DFT results

PBEsol on HSE06 geometries predicts that interstitial zinc (Znᵢ) in diamond cubic silicon (charge +1, spin 1/2, about Td symmetry, nucleus: Si with 4 Si at 2.35 to 2.36 Å, 4.83 Å from the atom with the most spin, mean of 4 alike) (remark: probably depends on the cell's size; the isotropic part lacks core polarization) has an isotropic hyperfine constant a(²⁹Si) of -58.3 MHz and a ²⁹Si anisotropic hyperfine parameter b (with A∥ = a + 2b) of -4.24 MHz.
r²SCAN on HSE06 geometries predicts that the carbon-vacancy pair (C_Si–V_N) in β-silicon nitride (charge 0, spin 1/2, on the N site with 3 Si at a mean 1.73 Å, about Cs symmetry, nucleus: Si with 3 N at 1.75 to 1.77 Å, 3.28 Å from the atom with the most spin) (remark: the isotropic part lacks core polarization) has an isotropic hyperfine constant a(²⁹Si) of -11.0 MHz and a ²⁹Si anisotropic hyperfine parameter b (with A∥ = a + 2b) of -1.49 MHz.
HSE06 predicts that a germanium–silicon divacancy (V_Ge–V_Si) in zinc-blende Si₀.₅Ge₀.₅ (F4̄3m) (an ordered alloy, charge -3, spin 1/2, about C1 symmetry, nucleus: Si with 4 Ge at 2.41 to 2.45 Å, 5.69 Å from the atom with the most spin) (remark: sensitive to the k-mesh; the isotropic part lacks core polarization) has an isotropic hyperfine constant a(²⁹Si) of -37.3 MHz and a ²⁹Si anisotropic hyperfine parameter b (with A∥ = a + 2b) of -5.19 MHz.
r²SCAN on HSE06 geometries predicts that silicon-site iron (Fe_Si) in low quartz (silica) (charge 0, spin 2, about C2 symmetry, nucleus: Si with 4 O at 1.61 to 1.62 Å, 3.13 Å from the atom with the most spin, mean of 2 alike) (remark: the isotropic part lacks core polarization) has an isotropic hyperfine constant a(²⁹Si) of -6.97 MHz and a ²⁹Si anisotropic hyperfine parameter b (with A∥ = a + 2b) of -0.92 MHz.
DD-PBE0 on HSE06 geometries gives carbon-site boron (B_C) in 4H-silicon carbide (P6₃mc) (4H polytype, charge +1, spin 1, on the quasi-cubic site of C, about Cs symmetry, nucleus: Si with 3 C at 1.86 to 1.89 Å and 1 B at 2.01 Å, 2.01 Å from the atom with the most spin, mean of 2 alike) (remark: the ground state is unsure; the isotropic part lacks core polarization) an isotropic hyperfine constant a(²⁹Si) of 3.84 MHz and a ²⁹Si anisotropic hyperfine parameter b (with A∥ = a + 2b) of -8.65 MHz.
PBEsol on HSE06 geometries gives a vacancy of N next to interstitial H in Si2N2O (Cmc21) (charge +1, spin 1/2, about C1 symmetry, nucleus: Si with 1 O at 1.60 Å and 2 N at 1.69 to 1.71 Å, with the most spin) (remark: this charge is never the stable one; the isotropic part lacks core polarization) an isotropic hyperfine constant a(²⁹Si) of -327 MHz and a ²⁹Si anisotropic hyperfine parameter b (with A∥ = a + 2b) of -27.1 MHz.
HSE06 gives an oxygen-site vacancy (V_O) in tetragonal hafnium silicate (I4₁/amd) (charge +1, spin 1/2, about Cs symmetry, nucleus: Si with 3 O at 1.61 Å, with the most spin) (remark: this charge is never the stable one; the isotropic part lacks core polarization) an isotropic hyperfine constant a(²⁹Si) of -517 MHz and a ²⁹Si anisotropic hyperfine parameter b (with A∥ = a + 2b) of -41.8 MHz.